At the HSE06 on r²SCAN geometries level, an O atom (bonded to 2 In and 1 Ga; 2.93 Å from the defect) at an O vacancy (charge 0; the missing O was bonded to 1 In, 1 Ga and 1 Zn; nearest metals Zn at 1.4 Å, Ga at 1.7 Å, In at 1.9 Å, Zn at 2.8 Å and Zn at 3.4 Å) in reduced-density amorphous InGaZnO4 (ρ = 5.53 g cm⁻³) (remark: such values missed their lab check; a learned potential made the glass) shows a quadrupole coupling C_Q of ¹⁷O of 5.95 MHz.